First-principles data

Compound	Space group	Case	Functional	Remark	Result
CdTe	F-43m, no. 216	fully relaxed (111)[11-2] shear deformation	r²SCAN	-	volume change (at 1.4% shear strain) 0.0 %; volume change (at 3.5% shear strain) 0.0 %; volume change (at 7% shear strain) -0.2 %; volume change (at 10.5% shear strain) -0.4 %; volume change (at 14% shear strain) -0.7 %; volume change (at 17.5% shear strain) -1.1 %
Pt	Fm-3m, no. 225	fully relaxed (111)[-1-12] shear deformation	r²SCAN	a lower, probably false magnetic state was set aside; past the first instability in r2SCAN	volume change (at 7% shear strain) 0.3 %; volume change (at 10.5% shear strain) 0.7 %; volume change (at 12.2% shear strain) 0.9 %; volume change (at 14% shear strain) 1.2 %; volume change (at 15.8% shear strain) 1.5 %; volume change (at 17.5% shear strain) 1.8 %
Cu	Fm-3m, no. 225	compression ∥ [110], all other σ_ij = 0	r²SCAN	-	volume change (at 0.8% compressive strain) -0.3 %; volume change (at 2% compressive strain) -0.7 %; volume change (at 4% compressive strain) -1.5 %; volume change (at 6% compressive strain) -2.4 %
NiAl	Pm-3m, no. 221	fully relaxed (112)[-1-11] shear deformation	r²SCAN	-	volume change (at 1.4% shear strain) 0.0 %; volume change (at 3.5% shear strain) 0.1 %; volume change (at 7% shear strain) 0.2 %; volume change (at 10.5% shear strain) 0.3 %; volume change (at 14% shear strain) 0.5 %; volume change (at 17.5% shear strain) 0.6 %
Al	Fm-3m	in uniaxial strain normal to (100), lateral lattice held	r²SCAN	-	volume change (at 1.2% tensile strain) 1.2 %; volume change (at 3% tensile strain) 3.0 %; volume change (at 6% tensile strain) 6.0 %; volume change (at 9% tensile strain) 9.0 %; volume change (at 12% tensile strain) 12.0 %; volume change (at 15% tensile strain) 15.0 %
TaN	P-6m2	WC-type structure, in tension along [0001], other stresses relaxed	r²SCAN	-	volume change (at 15% tensile strain) 11.4 %
Ru	P63/mmc, no. 194	fully relaxed (10-10)[0001] shear deformation	r²SCAN	-	volume change (at 1.4% shear strain) 0.0 %; volume change (at 3.5% shear strain) 0.1 %; volume change (at 7% shear strain) 0.3 %; volume change (at 10.5% shear strain) 0.7 %; volume change (at 12.2% shear strain) 0.9 %; volume change (at 14% shear strain) 1.2 %
AlN	P63mc, no. 186	ordered alloy with In substituting for 1 of 8 Al atoms, WZ structure, P3m1 Al7InN8 cell, charge state q = 0, (10-10)[-12-10] shear loading, other σ_ij = 0	r²SCAN	-	volume change (at 1.4% shear strain) 0.0 %; volume change (at 3.5% shear strain) 0.0 %; volume change (at 7% shear strain) -0.1 %; volume change (at 10.5% shear strain) -0.4 %; volume change (at 14% shear strain) -0.7 %; volume change (at 17.5% shear strain) -1.2 %
Rh	Fm-3m	under a constant hydrostatic tension of 2 GPa, in tension along [100], other stresses relaxed, stress and strain counted from the hydrostatic state	r²SCAN	run without spin, though a magnetic state lies lower at the highest stress; past the first instability in r2SCAN	volume change (at 12.5% tensile strain) 5.9 %; volume change (at 15% tensile strain) 7.0 %; volume change (at 17.5% tensile strain) 8.0 %; volume change (at 20% tensile strain) 9.1 %; volume change (at 22.5% tensile strain) 10.3 %; volume change (at 25% tensile strain) 11.7 %
CoSi2	Fm-3m, no. 225	fluorite phase, relaxed tensile test along [111], constant confining pressure of 8 GPa, σ and ε referenced to the hydrostatically compressed crystal	r²SCAN	the structure may change to another form before the highest stress	volume change (at 10% tensile strain) 3.2 %; volume change (at 12.5% tensile strain) 4.3 %; volume change (at 15% tensile strain) 5.6 %; volume change (at 17.5% tensile strain) 6.9 %; volume change (at 20% tensile strain) 8.2 %; volume change (at 22.5% tensile strain) 9.5 %
HfO2	P21/c, no. 14	baddeleyite-type, a < b < c setting, β = 100°, uniaxial strain ⊥ (100), no lateral cell relaxation	r²SCAN	past the peak, where the crystal may have given way; past the first instability in r2SCAN	volume change (at 12.8% tensile strain) 12.8 %
Al2O3	R-3c, no. 167	corundum structure, uniaxial compression along [2-1-10], all other stress components relaxed	r²SCAN	-	volume change (at 12% compressive strain) -3.7 %; volume change (at 13% compressive strain) -3.2 %; volume change (at 14% compressive strain) -0.4 %
GaAs	F-43m, no. 216	(111)[11-2] shear with a fixed superimposed hydrostatic pressure of 4 GPa, other stresses relaxed to their hydrostatic values, stress and strain in excess of the hydrostatic preload	r²SCAN	-	volume change (at 1.4% shear strain) 0.0 %; volume change (at 3.5% shear strain) 0.0 %; volume change (at 7% shear strain) -0.1 %; volume change (at 10.5% shear strain) -0.2 %; volume change (at 14% shear strain) -0.4 %; volume change (at 17.5% shear strain) -0.6 %
GaN	P63mc, no. 186	wurtzite phase, under pure shear stress on the (10-10) plane in the [0001] direction	r²SCAN	-	volume change (at 21% shear strain) -0.8 %; volume change (at 24.5% shear strain) -1.1 %; volume change (at 28% shear strain) -1.4 %; volume change (at 31.5% shear strain) -1.6 %
Si	Fd-3m, no. 227	ordered alloy with Ge substituting for 1 of 2 Si atoms, cell formula SiGe, SG F-43m, charge 0, shear plane (111), shear direction [11-2], other σ_ij = 0	r²SCAN	-	volume change (at 21% shear strain) -1.1 %; volume change (at 24.5% shear strain) -1.6 %; volume change (at 28% shear strain) -2.2 %; volume change (at 31.5% shear strain) -2.9 %; volume change (at 35% shear strain) -3.7 %; volume change (at 38.5% shear strain) -4.4 %
W	Im-3m, no. 229	under uniaxial tension along [110], all other stress components relaxed	r²SCAN	past the first instability in r2SCAN	volume change (at 22.5% tensile strain) 13.0 %; volume change (at 25% tensile strain) 14.7 %; volume change (at 27.5% tensile strain) 16.3 %; volume change (at 30% tensile strain) 18.1 %; volume change (at 32.5% tensile strain) 19.8 %; volume change (at 35% tensile strain) 21.6 %